Simulation summary

Within r2SCAN, ordered Mg₀.₇₅Hg₀.₂₅Te [P-43m] (under 4 GPa pressure) (remark: without LO-TO splitting) is found to have an ω_max(Γ) of 297 cm⁻¹.
Y₂CuO₂ [I4/mmm] was studied in HSE06 (remark: without LO-TO splitting), where its ω_max(Γ) equals 534 cm⁻¹.
Within PBEsol, MoCu₂Al [P4mm] (remark: without LO-TO splitting) is found to have an ω_max(Γ) of 333 cm⁻¹.
PdNi₂Al [P4/mmm] (uniaxially strained by -0.5% along [001]) was studied in PET-OMat-S (machine-learned potential) (remark: without LO-TO splitting), where its ω_max(Γ) equals 302 cm⁻¹.
NaMgSbO4 [I-4] (at 20 GPa) was studied in PET-OMat-S (machine-learned potential) (remark: without LO-TO splitting), where its ω_max(Γ) equals 743 cm⁻¹.
Within PET-OMAD-S (machine-learned potential), NiCu₄ [I4/m] (remark: without LO-TO splitting) is found to have an ω_max(Γ) of 242 cm⁻¹.
Ga4NP2Bi [R3m] was studied in PBEsol (remark: without LO-TO splitting), where its ω_max(Γ) equals 603 cm⁻¹.
CuHg2AlSe4 [I-4] was studied in LDA (remark: without LO-TO splitting), where its ω_max(Γ) equals 355 cm⁻¹.
Within PBEsol, Ta₃Ir [Pm-3n] (remark: without LO-TO splitting) is found to have an ω_max(Γ) of 277 cm⁻¹.
TiAg [Pmma] was studied in r2SCAN (remark: without LO-TO splitting), where its ω_max(Γ) equals 220 cm⁻¹.
Sr3Ti2ZrO9 [P-3m1] was studied in rigid-ion Morse (force field) (remark: without LO-TO splitting), where its ω_max(Γ) equals 899 cm⁻¹.
Sn₃CuO₄ [Amm2] was studied in r2SCAN+rVV10 (remark: without LO-TO splitting), where its ω_max(Γ) equals 552 cm⁻¹.
SrTiNb₂O₈ [C2/m] (using the SrGeNb₂O₈ cell parameters) was studied in PBEsol (remark: without LO-TO splitting), where its ω_max(Γ) equals 904 cm⁻¹.
Within PBEsol, La3FeSb [P4mm] (remark: without LO-TO splitting) is found to have an ω_max(Γ) of 132 cm⁻¹.
Cu2HgSnSTe3 [Cm] was studied in PET-OMat-S (machine-learned potential) (remark: without LO-TO splitting), where its ω_max(Γ) equals 274 cm⁻¹.
SnPbSi2O8 [Cmmm] was studied in PBEsol (remark: without LO-TO splitting), where its ω_max(Γ) equals 794 cm⁻¹.